monoclinic hafnia, complex formed by a Lu substitutional on Hf and Cu in an interstitial position, charge +1, spin 1/2, about C1 symmetry, nucleus: Lu with 7 O at 2.14 to 2.32 Å, part of the defect, 2.99 Å from the atom with the most spin / DD-PBE0 on HSE06 geometries (remark: the isotropic part lacks core polarization) / isotropic ¹⁷⁵Lu hyperfine coupling a: -8.04 MHz / anisotropic ¹⁷⁵Lu hyperfine constant b (A∥ = a + 2b): 0.29 MHz